{"compound": "Mo3CP2", "space_group": "R32", "method": "PBEsol", "formation energy [eV/atom]": -0.4}
{"compound": "Ba2InRh3O8", "space_group": "R3m", "method": "SevenNet-l3i5 (machine-learned potential)", "formation energy [eV/atom]": -1.4}
{"compound": "HfTaV2Ge2", "space_group": "P4mm", "method": "HSE06", "remark": "doubtful: it includes the strain energy of another functional's geometry", "formation energy [eV/atom]": -0.6}
{"compound": "Zr6ZnSn", "space_group": "Pm-3", "method": "PET-OMat-S (machine-learned potential)", "formation energy [eV/atom]": -0.2}
{"compound": "Zr3C", "space_group": "R-3c", "method": "rSCAN", "formation energy [eV/atom]": -0.5}
{"compound": "Sn5Ge2Si3", "space_group": "Imm2", "method": "HSE06", "formation energy [eV/atom]": 0.1}
{"compound": "Hf2ZnGa", "space_group": "Amm2", "method": "PBEsol", "formation energy [eV/atom]": -0.4}
{"compound": "Ni2CuIn3", "space_group": "P-3m1", "method": "SCAN", "remark": "doubtful: it includes the strain energy of another functional's geometry", "formation energy [eV/atom]": 0.0}
{"compound": "LaCu4Pd", "space_group": "F-43m", "method": "PBEsol", "formation energy [eV/atom]": -0.3}
{"compound": "Mg2Cu3Bi", "space_group": "R-3m", "method": "MACE-MPA-0 (machine-learned potential)", "formation energy [eV/atom]": 0.0}
{"compound": "MgAsPN4", "space_group": "Cc", "method": "r²SCAN", "formation energy [eV/atom]": -0.3}
{"compound": "AuGaSe2", "space_group": "I-42d", "method": "PET-MAD-S 1.6 (machine-learned potential)", "formation energy [eV/atom]": -0.4}